{"formula": "Fe3Se4", "sg": "I4_1, no. 80", "xc": "r2SCAN meta-GGA", "average electron effective mass [m_0]": 3.20}
{"formula": "Y3Mg3C", "sg": "Fd-3m, no. 227", "xc": "r2SCAN meta-GGA", "ε2^inter(0.5 eV)": 37, "ε2^inter(0.75 eV)": 42, "ε2^inter(1 eV)": 35, "ε2^inter(1.25 eV)": 33, "ε2^inter(1.5 eV)": 21, "ε2^inter(2 eV)": 15}
{"formula": "Sr5Ag2", "sg": "C2/c, no. 15", "xc": "r2SCAN meta-GGA", "EFG Vzz (Ag) [×10²¹ V/m²]": 3.20, "Ag-site field-gradient asymmetry parameter": 0.92}
{"formula": "TaV2P", "sg": "Cmcm, no. 63", "xc": "r2SCAN meta-GGA", "unsigned quadrupole coupling constant (QCC) of V [MHz]": 3.17, "highest nuclear quadrupole resonance frequency of vanadium [MHz]": 0.667, "EFG Vzz (P) [×10²¹ V/m²]": 1.68, "P-site field-gradient asymmetry parameter": 0.27}
{"formula": "C12H16Cl4N2Pd", "sg": "C2/m, no. 12", "xc": "HSE06 hybrid DFT", "calculated minimum vertical gap between the valence and conduction bands [eV]": 3.55, "calculated band gap in the presence of spin-orbit coupling [eV]": 3.43}
{"formula": "Sc2Au4ZnSn", "sg": "R-3m, no. 166", "xc": "r2SCAN meta-GGA", "calculated energy gap [eV]": 0.0}
{"formula": "Na2UO3", "sg": "C2/m, no. 12", "xc": "r2SCAN+U", "depth of the opposite-spin VBM below the overall VBM [eV]": 2.79, "CBM offset between the two spin channels [eV]": 0.66}
{"formula": "Zr2RhPd", "sg": "Amm2, no. 38", "xc": "r2SCAN meta-GGA", "ε2^inter(3 eV)": 15, "ε2^inter(5 eV)": 11}